Computed values

According to PBE0-D3(BJ)//ωB97X-D3(BJ), the oxidative addition step Rh(acac)(CO) (g) + HCl (g) → RhH(acac)Cl(CO) (g) (acac: acetylacetonate) (remark: the same calculation in ωB97M-V missed its lab check on transition metals' reaction enthalpies) has a Δ_rH(298 K) of -120.5 kJ/mol. At the ωB97M(2)//PBE0-D3(BJ) level, the gas-phase reaction SiMe3(OEt) + H2O → SiMe2(OH)(OEt) + CH4 shows a ΔH_rxn at 298 K of -114.0 kJ/mol. According to ωB97M(2)//PBE0-D3(BJ), the gas-phase reaction Ir(Me-amd)(cod) + NH3 → Ir(NH2)(cod) + HMe-amd (Me-amd: N,N'-dimethylacetamidinato, cod: 1,5-cyclooctadiene) (remark: not checked against measurements; a species has a lower, rearranged form) has a ΔH_rxn at 298 K of 166.3 kJ/mol. According to CCSD(T)//ωB97X-D3(BJ), the vapor-phase ligand metathesis of WCl₅ with AlH₃ giving WHCl₄ and AlH₂Cl (remark: not checked against measurements; strong spin-orbit coupling is left out) has a Δ_rH(298 K) of -80.6 kJ/mol. At the CCSD(T)//PBE0-D3(BJ) level, the gas-phase reaction In(OiPr)3 → In(OH)(OiPr)2 + propene (remark: not checked against measurements) shows a ΔH_rxn at 298 K of 61.5 kJ/mol. According to r²SCAN-D4//ωB97X-D3(BJ), the gas-phase ligand exchange Pt(MeCp)(CH3)3 + SiH2I2 → Pt(MeCp)(CH3)2I + SiH2ICH3 (remark: not checked against measurements) has a Δ_rH(298 K) of -45.1 kJ/mol. According to r²SCAN-D4//ωB97X-D3(BJ), the oxidative addition reaction Ir(acac)(CO)₂ + CH₃OH → IrH(CH₃O)(acac)(CO)₂ in the gas phase (acac: acetylacetonate) (remark: the same calculation in ωB97M-V missed its lab check on transition metals' reaction enthalpies) has a Δ_rH(298 K) of 18.4 kJ/mol. According to RPBE//PBE0-D3(BJ), the gas-phase reaction Al(CH3CH(CH3)O)(N(CH3)2)2 → AlH(N(CH3)2)2 + CH3C(CH3)O (remark: not checked against measurements) has a Δ_rH(298 K) of 116.5 kJ/mol.